Computed values

Task: estimate the DFT-r2SCAN result for MgNb₂O₆ (magnesium niobate) (space group P4₂/mnm, #136).
Answer: net magnetization 0.00 Bohr magnetons per atom

Task: estimate the DFT-HSE06 result for HgGa₂GeAs₄ (space group I4̄, #82).
Answer: net magnetization 0.00 Bohr magnetons per atom

Q: What does DFT-HSE06 give for KCaSiH3Br2 (space group Pna21)?
A: The net magnetization is 0.00 Bohr magnetons per atom.

Q: What does DFT-HSE06 give for CdAlAsSe (space group R3m, #160)?
A: The net magnetization is 0.00 Bohr magnetons per atom.

Task: estimate the DFT-r2SCAN result for Ta3B2 (space group Cmmm).
Answer: net magnetization 0.00 Bohr magnetons per atom

Task: estimate the DFT-r2SCAN result for MgHf₂S₄ (space group Fd3̄m, #227).
Answer: net magnetization 0.00 Bohr magnetons per atom

Q: What does DFT-HSE06 give for Si₃F₁₀ (space group P1̄, #2)?
A: The net magnetization is 0.00 Bohr magnetons per atom.

Task: estimate the DFT-r2SCAN result for Sc₄NiIr₂ (space group R3̄m, #166).
Answer: net magnetization 0.00 Bohr magnetons per atom

Task: estimate the DFT-r2SCAN result for La₂Zn₆Ge₃ (space group P6̄2m, #189).
Answer: net magnetization 0.00 Bohr magnetons per atom

Q: What does r2SCAN+rVV10 give for NaCl-type lanthanum arsenide?
A: The net magnetization is 0.00 Bohr magnetons per atom.

Task: estimate the DFT-r2SCAN result for NaPb₂LaSnSe₅ (space group Cm, #8).
Answer: net magnetization 0.00 Bohr magnetons per atom

Task: estimate the DFT-r2SCAN result for ordered Ga₁.₅Al₀.₅O₃ (space group Pna2₁, #33).
Answer: net magnetization 0.00 Bohr magnetons per atom

Q: What does DFT-r2SCAN give for Mo₂B (dimolybdenum boride) (space group Fddd, #70)?
A: The net magnetization is 0.00 Bohr magnetons per atom.

Task: estimate the DFT-r2SCAN result for BaFe₂N₂ (space group Ibam, #72).
Answer: net magnetization 0.00 Bohr magnetons per atom

Q: What does r2SCANh give for HgZn₅Si₆As₁₂ (space group I4̄, #82)?
A: The net magnetization is 0.00 Bohr magnetons per atom.

Q: What does DFT-r2SCAN give for Ga2Al3Ge10P5 (space group Pmm2)?
A: The net magnetization is 0.00 Bohr magnetons per atom.